Computed values

Fr2TlInI6 in Fm-3m by HLE16 → orientationally averaged effective hole mass (harmonic average) 0.793 m0
InGa2Al2N5 in Cm by HLE16 (remark: doubtful) → orientationally averaged effective hole mass (harmonic average) 1.163 m0